r²SCAN gives a (111)-oriented surface of Co₂P (dicobalt phosphide) in No. 62 a surface energy σ of 2.00 J m⁻². DD-r²SCANH with spin-orbit coupling gives scheelite-type silver perrhenate a computed band gap of 4.04 eV. r²SCAN gives a (0001)-oriented surface of NiPtO₃ in No. 148 a surface energy σ of 0.83 J m⁻². r²SCAN predicts that CrFe₂B₁₂ in No. 58 has a formation energy from the elements of -0.15 eV/atom. r²SCAN gives CoNi₂Ga₂Ge in No. 38 a computed band gap of 0.00 eV. r²SCAN predicts that NaPd3H in Amm2 has a formation energy from the elements of -0.15 eV/atom. r²SCAN+U+rVV10 gives CuBeF₄ in No. 62 (remark: the magnetic order is undecided) a highest magnetic moment on any atom of 0.82 μ_B, a magnetic polarization J of 0.00 T and an E(lowest non-FM order) − E(FM) of 0.0 meV per magnetic atom. r²SCAN predicts that LiAg₂VS₄ in No. 31 has an incompressibility of 44 GPa.